Calculated properties

Task: estimate the LDA result for perovskite-phase SrTiO3 with Hf occupying 1 of the Ti sites in 4 formula units ((111) film at +2% biaxial strain, space group P1, pseudocubic axes a ≤ b ≤ c, single domain at 0 K and fixed strain) (remark: the same calculation in r2SCAN+rVV10 missed its lab check; for one orientation of the dopants; the cell is polar, so this may be a frozen ferroelectric's response; omits the quantum motion that keeps real SrTiO3 non-polar).
Answer: minimum principal static relative permittivity 47.2, second-largest eigenvalue of the total (electronic + ionic) dielectric tensor 87.6 and static dielectric constant ε_s (largest principal component) 117

Task: estimate the r²SCAN+rVV10 with PBEsol's Born charges and ε∞ result for rutile TiO2 with 1 Al for Ti and 1 interstitial Li in 16 formula units (lowest arrangement found, stress-free, space group Cm, the ideal rutile cell's axes a ≤ b, single domain at 0 K and fixed strain) (remark: this method missed its lab check; the rutile cell can't hold a distortion that may lower it; undoped rutile TiO2 comes out much too soft).
Answer: minimum principal static relative permittivity 77.2, second-largest eigenvalue of the total (electronic + ionic) dielectric tensor 88.6 and static dielectric constant ε_s (largest principal component) 142

Task: estimate the r²SCAN+rVV10 with PBEsol's Born charges and ε∞ result for perovskite-structured CaTiO3 ((001) film at -1% biaxial strain, space group Pm, pseudocubic axes a ≤ b, single domain at 0 K and fixed strain) (remark: this method missed its lab check; functionals disagree over twofold along one direction; functionals disagree on whether it's polar; the cell is polar, so this may be a frozen ferroelectric's response; r2SCAN+rVV10 overestimates undoped CaTiO3's permittivity).
Answer: minimum principal static relative permittivity 123, second-largest eigenvalue of the total (electronic + ionic) dielectric tensor 124 and static dielectric constant ε_s (largest principal component) 276

Task: estimate the PBEsol result for perovskite-structured LaScO3 ((110)-oriented film under 0% biaxial strain, space group P-1, pseudocubic axes with a ≤ b, single domain, 0 K, constant strain) (remark: not checked against measurements).
Answer: minimum principal static relative permittivity 29.7, second-largest eigenvalue of the total (electronic + ionic) dielectric tensor 32.4 and static dielectric constant ε_s (largest principal component) 33.2

Task: estimate the LDA result for SrTiO3 perovskite (2 Y_Ti + 1 O vacancy per 4 f.u.) (most stable configuration found, fully relaxed, Pm symmetry, pseudocubic a ≤ b ≤ c, clamped single-domain values at 0 K) (remark: the same calculation in r2SCAN+rVV10 missed its lab check; omits the quantum motion that keeps real SrTiO3 non-polar).
Answer: minimum principal static relative permittivity 15.9, second-largest eigenvalue of the total (electronic + ionic) dielectric tensor 18.5 and static dielectric constant ε_s (largest principal component) 25.5

Task: estimate the LDA result for TiO2 in the rutile structure with Si occupying 1 of the Ti sites in 8 formula units (single-domain pseudomorphic (101) film on MoO2, P1 symmetry, referred to the ideal rutile axes, at constant strain and 0 K) (remark: the same calculation in r2SCAN+rVV10 missed its lab check; the cell is polar, so this may be a frozen ferroelectric's response; undoped rutile TiO2 comes out much too soft).
Answer: minimum principal static relative permittivity 53.0, second-largest eigenvalue of the total (electronic + ionic) dielectric tensor 80.7 and static dielectric constant ε_s (largest principal component) 132

Q: What does r²SCAN+rVV10 with PBEsol's Born charges and ε∞ give for perovskite-structured SrTiO3 ((110) epilayer lattice-locked to SrMoO3, P1 symmetry, pseudocubic axes ordered a ≤ b, one domain, strain held constant at 0 K) (remark: this method missed its lab check; the cell is polar, so this may be a frozen ferroelectric's response; its symmetry isn't settled; omits the quantum motion that keeps real SrTiO3 non-polar)?
A: The minimum principal static relative permittivity is 71.1, the second-largest eigenvalue of the total (electronic + ionic) dielectric tensor is 143 and the static dielectric constant ε_s (largest principal component) is 219.

Q: What does LDA give for the Ruddlesden-Popper phase Sr5Ti4O13 ((001) film at +3% biaxial strain, space group Cmc21, the ideal Ruddlesden-Popper cell's axes a ≤ b, single domain at 0 K and fixed strain) (remark: the same calculation in r2SCAN+rVV10 missed its lab check; the cell is polar, so this may be a frozen ferroelectric's response)?
A: The minimum principal static relative permittivity is 29.2, the second-largest eigenvalue of the total (electronic + ionic) dielectric tensor is 43.9 and the static dielectric constant ε_s (largest principal component) is 69.0.

Q: What does LDA give for a perovskite SrTiO3 supercell of 8 formula units with 1 Ti replaced by In and another 1 by Ta (lowest-energy ordering found, stress-free Cm structure, pseudocubic setting with a ≤ b ≤ c, clamped single-domain response at 0 K) (remark: the same calculation in r2SCAN+rVV10 missed its lab check; a very soft mode makes the permittivity uncertain along one axis; functionals give different space groups; the cell is polar, so this may be a frozen ferroelectric's response; omits the quantum motion that keeps real SrTiO3 non-polar)?
A: The minimum principal static relative permittivity is 77.3, the second-largest eigenvalue of the total (electronic + ionic) dielectric tensor is 232 and the static dielectric constant ε_s (largest principal component) is 890.

Q: What does LDA give for anatase TiO2 with 4 Ti replaced by Ce in a supercell of 8 formula units (one SQS realization, zero-stress geometry, s.g. P21, axes in the parent anatase setting with a ≤ b, fixed-cell monodomain response at 0 K) (remark: the same calculation in r2SCAN+rVV10 missed its lab check; the anatase cell is probably only metastable; the anatase cell is partly reconstructed; functionals disagree on how polar it is; one mode may be slightly unstable)?
A: The minimum principal static relative permittivity is 23.8, the second-largest eigenvalue of the total (electronic + ionic) dielectric tensor is 24.6 and the static dielectric constant ε_s (largest principal component) is 37.4.

Task: estimate the LDA result for rutile TiO2 with 1 Pb_Ti and 1 V_O per 16-f.u. cell (minimum-energy arrangement among those tried, cell and ions relaxed to zero stress, Cm, a ≤ b along the undistorted rutile axes, single-domain state, fixed cell, 0 K) (remark: the same calculation in r2SCAN+rVV10 missed its lab check; the rutile cell is partly reconstructed; the rutile cell can't hold a distortion that may lower it; the cell is polar, so this may be a frozen ferroelectric's response; undoped rutile TiO2 comes out much too soft).
Answer: minimum principal static relative permittivity 78.2, second-largest eigenvalue of the total (electronic + ionic) dielectric tensor 104 and static dielectric constant ε_s (largest principal component) 241

Task: estimate the LDA result for a rutile TiO2 supercell of 8 formula units with 1 Ti replaced by Mg and another 1 Mg added interstitially (configuration: lowest energy found, geometry: stress-free, space group: P1, axes: ideal rutile with a ≤ b, single domain, 0 K, fixed strain) (remark: the same calculation in r2SCAN+rVV10 missed its lab check; undoped rutile TiO2 comes out much too soft).
Answer: minimum principal static relative permittivity 12.8, second-largest eigenvalue of the total (electronic + ionic) dielectric tensor 40.6 and static dielectric constant ε_s (largest principal component) 52.1

Q: What does LDA give for SrTiO3 perovskite (2 Ga_Ti + 1 O vacancy per 8 f.u.) (lowest arrangement found, stress-free, space group Pmm2, pseudocubic axes a ≤ b ≤ c, single domain at 0 K and fixed strain) (remark: the same calculation in r2SCAN+rVV10 missed its lab check; functionals disagree over twofold along one direction; the cell is polar, so this may be a frozen ferroelectric's response; omits the quantum motion that keeps real SrTiO3 non-polar)?
A: The minimum principal static relative permittivity is 86.5, the second-largest eigenvalue of the total (electronic + ionic) dielectric tensor is 91.6 and the static dielectric constant ε_s (largest principal component) is 215.

Task: estimate the PBEsol result for perovskite-structured SrTiO3 ((110) film clamped to the lattice of SrRuO3, space group Cc, pseudocubic axes a ≤ b, single domain at 0 K and fixed strain) (remark: the same calculation in r2SCAN+rVV10 missed its lab check; a very soft mode makes the permittivity uncertain normal to the film; functionals disagree over twofold along one direction; functionals disagree on how polar it is; the cell is polar, so this may be a frozen ferroelectric's response; omits the quantum motion that keeps real SrTiO3 non-polar).
Answer: minimum principal static relative permittivity 132, second-largest eigenvalue of the total (electronic + ionic) dielectric tensor 275 and static dielectric constant ε_s (largest principal component) 280

Task: estimate the r²SCAN+rVV10 with PBEsol's Born charges and ε∞ result for rutile TiO2 with 2 La_Ti and 1 V_O per 8-f.u. cell (most stable configuration found, (101)-oriented film coherently strained on MoO2, P1 symmetry, axes of the ideal rutile cell, monodomain, 0 K, fixed strain) (remark: this method missed its lab check; the rutile cell is probably only metastable; the rutile cell is partly reconstructed; for one orientation of the dopants; undoped rutile TiO2 comes out much too soft).
Answer: minimum principal static relative permittivity 14.7, second-largest eigenvalue of the total (electronic + ionic) dielectric tensor 23.7 and static dielectric constant ε_s (largest principal component) 31.1

Task: estimate the LDA result for perovskite-structured SrSnO3 (-2% biaxial strain in the (110) film plane, Pnma symmetry, pseudocubic axes a ≤ b, one domain, cell shape and volume fixed, 0 K) (remark: not checked against measurements).
Answer: minimum principal static relative permittivity 13.6, second-largest eigenvalue of the total (electronic + ionic) dielectric tensor 13.9 and static dielectric constant ε_s (largest principal component) 15.4

Q: What does LDA give for the Ruddlesden-Popper phase Sr3Ti2O7 ((001) film at +2% biaxial strain, space group Cmc21, the ideal Ruddlesden-Popper cell's axes a ≤ b, single domain at 0 K and fixed strain) (remark: the same calculation in r2SCAN+rVV10 missed its lab check; functionals give different space groups; the cell is polar, so this may be a frozen ferroelectric's response)?
A: The minimum principal static relative permittivity is 22.9, the second-largest eigenvalue of the total (electronic + ionic) dielectric tensor is 120 and the static dielectric constant ε_s (largest principal component) is 166.

Q: What does r²SCAN+rVV10 with PBEsol's Born charges and ε∞ give for perovskite LaAlO3 ((110) film at +2% biaxial strain, space group C2/c, pseudocubic axes a ≤ b, single domain at 0 K and fixed strain) (remark: not checked against measurements)?
A: The minimum principal static relative permittivity is 25.3, the second-largest eigenvalue of the total (electronic + ionic) dielectric tensor is 29.0 and the static dielectric constant ε_s (largest principal component) is 32.5.

Task: estimate the r²SCAN+rVV10 with PBEsol's Born charges and ε∞ result for anatase TiO2:Sc,V (1 Sc and 1 V at Ti sites, 16-formula-unit cell) (lowest-energy configuration found, relaxed to zero stress, space group P1, parent anatase axes with a ≤ b, single domain at 0 K and constant strain) (remark: this method missed its lab check; the cell is polar, so this may be a frozen ferroelectric's response).
Answer: minimum principal static relative permittivity 27.5, second-largest eigenvalue of the total (electronic + ionic) dielectric tensor 52.6 and static dielectric constant ε_s (largest principal component) 61.0

Q: What does LDA give for a rutile-based superlattice of TiO2 and HfO2 layered parallel to the (100) plane (3 and 1 cation planes in turn, stress-free, space group P2, the ideal rutile cell's axes, single domain at 0 K and fixed strain) (remark: the same calculation in r2SCAN+rVV10 missed its lab check; the cell is polar, so this may be a frozen ferroelectric's response; undoped rutile TiO2 comes out much too soft)?
A: The minimum principal static relative permittivity is 69.4, the second-largest eigenvalue of the total (electronic + ionic) dielectric tensor is 84.5 and the static dielectric constant ε_s (largest principal component) is 192.

Q: What does LDA give for the Ruddlesden-Popper phase Ca3Hf2O7 ((001) film at -2% biaxial strain, space group Cmc21, the ideal Ruddlesden-Popper cell's axes a ≤ b, single domain at 0 K and fixed strain) (remark: not checked against measurements)?
A: The minimum principal static relative permittivity is 21.8, the second-largest eigenvalue of the total (electronic + ionic) dielectric tensor is 23.0 and the static dielectric constant ε_s (largest principal component) is 26.3.

Q: What does r²SCAN+rVV10 with PBEsol's Born charges and ε∞ give for a B1-MgO/B1-BeO (001) superlattice (2 and 1 cation planes in turn, stress-free, space group Cc, pseudocubic axes a ≤ b, single domain at 0 K and fixed strain) (remark: not checked against measurements; the rock-salt cell is probably only metastable; functionals give different forms of the rock-salt cell; functionals disagree over twofold along one direction; functionals give different space groups; r2SCAN+rVV10 misses the rise in permittivity seen in real (Be,Mg)O films)?
A: The minimum principal static relative permittivity is 8.25, the second-largest eigenvalue of the total (electronic + ionic) dielectric tensor is 8.57 and the static dielectric constant ε_s (largest principal component) is 10.1.

Task: estimate the LDA result for rutile TiO2 with 2 Al_Ti and 1 V_O per 8-f.u. cell (+2% biaxially strained (100) film, most stable arrangement identified, space group P1, axes as in ideal rutile, single-domain state at constant strain and 0 K) (remark: the same calculation in r2SCAN+rVV10 missed its lab check; undoped rutile TiO2 comes out much too soft).
Answer: minimum principal static relative permittivity 28.8, second-largest eigenvalue of the total (electronic + ionic) dielectric tensor 31.7 and static dielectric constant ε_s (largest principal component) 89.9

Q: What does r²SCAN+rVV10 with PBEsol's Born charges and ε∞ give for a rutile-based superlattice of TiO2 and HfO2 layered parallel to the (100) plane (2 and 2 cation planes in turn, stress-free, space group Pc, the ideal rutile cell's axes, single domain at 0 K and fixed strain) (remark: this method missed its lab check; the cell is polar, so this may be a frozen ferroelectric's response; undoped rutile TiO2 comes out much too soft)?
A: The minimum principal static relative permittivity is 34.6, the second-largest eigenvalue of the total (electronic + ionic) dielectric tensor is 36.5 and the static dielectric constant ε_s (largest principal component) is 44.3.